Computed values

Calculations on SiO2 in Ibam (at 6 GPa) with optB86b-vdW yield a calculated electronic band gap of 4.92 eV. In experiments on SiO2 (α-quartz, P3121) at ambient pressure, the band gap is 8.9 eV. With PET-OMat-S (machine-learned potential), we obtain for SnAgSc in F-43m a heat of formation of -0.44 eV per atom. Calculations on Ni2GeS4 in I-42m with r²SCAN+rVV10 (remark: doubtful: a missing or small moment may come from starting with too little spin, or none) yield an average DOS within approximately ±0.2 eV of the Fermi level of 0.752 states/eV per atom. Calculations on ordered Sc0.25In0.25Al0.5N in C2/m with r2SCAN yield a lattice parameter a of 10.22 Å, a length of lattice vector b of 3.063 Å, a unit-cell edge length c of 5.260 Å, a ρ of 5.524 g/cc, a mean nearest-neighbour distance of 2.110 Å and an angle β between the conventional lattice vectors a and c of 99.81 °.